{"compound": "rhombohedral AgTaO3", "space_group": "No. 148", "method": "r2SCAN with spin–orbit coupling", "valence-band spin splitting [meV]": 0.00, "spin-splitting coefficient α_VB [eV Å]": 0.00, "spin splitting of the conduction band [meV]": 0.00, "CB spin-splitting coefficient α [eV Å]": 0.00}
{"compound": "monoclinic InSnS2Br", "space_group": "No. 11", "method": "r2SCAN with spin–orbit coupling", "valence-band spin splitting [meV]": 0.00, "spin-splitting coefficient α_VB [eV Å]": 0.00, "spin splitting of the conduction band [meV]": 0.00, "CB spin-splitting coefficient α [eV Å]": 0.00}
{"compound": "rhombohedral Sr3SeF3", "space_group": "No. 148", "method": "r2SCAN with spin–orbit coupling", "valence-band spin splitting [meV]": 0.00, "spin-splitting coefficient α_VB [eV Å]": 0.00, "spin splitting of the conduction band [meV]": 0.00, "CB spin-splitting coefficient α [eV Å]": 0.00}
{"compound": "orthorhombic Ca5Zr3F22", "space_group": "No. 18", "method": "r2SCAN with spin–orbit coupling", "valence-band spin splitting [meV]": 0.00, "spin splitting of the conduction band [meV]": 2}
{"compound": "monoclinic AgBS2", "space_group": "No. 15", "method": "r2SCAN with spin–orbit coupling", "valence-band spin splitting [meV]": 0.00, "spin-splitting coefficient α_VB [eV Å]": 0.00, "spin splitting of the conduction band [meV]": 0.00, "CB spin-splitting coefficient α [eV Å]": 0.00}
{"compound": "monoclinic NbB5O10", "space_group": "No. 14", "method": "r2SCAN with spin–orbit coupling", "valence-band spin splitting [meV]": 0.00, "spin-splitting coefficient α_VB [eV Å]": 0.00, "spin splitting of the conduction band [meV]": 0.00, "CB spin-splitting coefficient α [eV Å]": 0.00}
{"compound": "Ba3MgSb2O9", "space_group": "P-3m1", "method": "r2SCAN with spin–orbit coupling", "valence-band spin splitting [meV]": 0.00, "spin-splitting coefficient α_VB [eV Å]": 0.00, "spin splitting of the conduction band [meV]": 0.00, "CB spin-splitting coefficient α [eV Å]": 0.00}
{"compound": "triclinic Ag2Nb4O7(SeO3)4", "space_group": "No. 2", "method": "r2SCAN with spin–orbit coupling", "valence-band spin splitting [meV]": 0.00, "spin-splitting coefficient α_VB [eV Å]": 0.00, "spin splitting of the conduction band [meV]": 0.00, "CB spin-splitting coefficient α [eV Å]": 0.00}
{"compound": "triclinic CsPH2Cl8", "space_group": "No. 2", "method": "r2SCAN with spin–orbit coupling", "valence-band spin splitting [meV]": 0.00, "spin-splitting coefficient α_VB [eV Å]": 0.00, "spin splitting of the conduction band [meV]": 0.00, "CB spin-splitting coefficient α [eV Å]": 0.00}
{"compound": "Sr6Br5Cl7", "space_group": "Amm2", "method": "r2SCAN with spin–orbit coupling", "valence-band spin splitting [meV]": 0.00, "spin splitting of the conduction band [meV]": 0.00}
{"compound": "Cs2Zn4V4O15", "space_group": "C2/c", "method": "r2SCAN with spin–orbit coupling", "valence-band spin splitting [meV]": 0.00, "spin-splitting coefficient α_VB [eV Å]": 0.00, "spin splitting of the conduction band [meV]": 0.00, "CB spin-splitting coefficient α [eV Å]": 0.00}
{"compound": "triclinic C21H34O4SSi", "space_group": "No. 1", "method": "r2SCAN with spin–orbit coupling", "valence-band spin splitting [meV]": 2, "spin splitting of the conduction band [meV]": 1}
{"compound": "monoclinic C14H14Br2N4Pb", "space_group": "No. 13", "method": "r2SCAN with spin–orbit coupling", "valence-band spin splitting [meV]": 0.00, "spin-splitting coefficient α_VB [eV Å]": 0.00, "spin splitting of the conduction band [meV]": 0.00, "CB spin-splitting coefficient α [eV Å]": 0.00}
{"compound": "cubic CaSnB12", "space_group": "No. 225", "method": "r2SCAN with spin–orbit coupling", "valence-band spin splitting [meV]": 0.00, "spin-splitting coefficient α_VB [eV Å]": 0.00, "spin splitting of the conduction band [meV]": 0.00, "CB spin-splitting coefficient α [eV Å]": 0.00}
{"compound": "Na4PbCl6", "space_group": "Cmcm", "method": "r2SCAN with spin–orbit coupling", "valence-band spin splitting [meV]": 0.00, "spin-splitting coefficient α_VB [eV Å]": 0.00, "spin splitting of the conduction band [meV]": 0.00, "CB spin-splitting coefficient α [eV Å]": 0.00}
{"compound": "triclinic C14H17IO3", "space_group": "No. 2", "method": "r2SCAN with spin–orbit coupling", "valence-band spin splitting [meV]": 0.00, "spin-splitting coefficient α_VB [eV Å]": 0.00, "spin splitting of the conduction band [meV]": 0.00, "CB spin-splitting coefficient α [eV Å]": 0.00}